Simulation summary

[RPBE on r²SCAN+rVV10 geometries] (0001)-oriented wurtzite GaN between shorted (110)-oriented molybdenum electrodes, 8 cation monolayers, single-domain state, abrupt contacts to body-centred cubic Mo strained onto the film (remark: the same calculation in HSE06 missed its lab check; a band edge is near the Fermi level in r2SCAN+rVV10, so carriers may spill into the film; in GaN, electron barriers came out too high and hole barriers too low): electron Schottky barrier height with polarization pointing away from the interface = 0.09 eV, electron Schottky barrier height with polarization pointing toward the interface = 1.17 eV, hole injection barrier at the electrode from which the polarization points away = 1.91 eV, hole SBH at the interface on the head side of the polarization vector = 0.83 eV
[r²SCAN+rVV10] dicobalt hexacarbonyl tert-butylacetylene adsorbed on fluorinated monoclinic ZrO2(-111), with 18.0 F per nm², coverage 0.75 per nm², intact (remark: not checked against measurements; the surface is metastable, as it has a lower form): E_ads (negative for stable adsorption) = -0.94 eV
[DD-r²SCAN] anatase (titanium(IV) oxide), (Y(Ti) + H(i)) complex, lowest-energy structure taken separately for each charge (remark: not checked against measurements): minimum principal component of the elastic dipole tensor for q = 0 (positive = expansive) = 18.9 eV, intermediate eigenvalue of the elastic dipole tensor in charge state 0 (positive for lattice expansion) = 21.7 eV, elastic dipole tensor, max. principal value (q = 0, > 0 for expansion) = 28.7 eV
[HSE06 on r²SCAN+rVV10 geometries] Y on the Hf sublattice paired with a missing O atom at the 180° ferroelectric domain wall on (100) in polar orthorhombic (Pca2₁) HfO2, with tetragonal displacements continuing across the wall and no slip of the polar layers, defect associate of charge +1 occupying (0.5, 0, 0.5) and (0.25, -0.25, 0.75) in reduced coordinates of the nonpolar parent, 3-fold coordinated oxygen site, 51 Å² of wall per associate (remark: not checked against measurements; uncorrected for its images' field, which can attract the wall): magnitude of ΔE between the domains on either side of the wall = 0.127 eV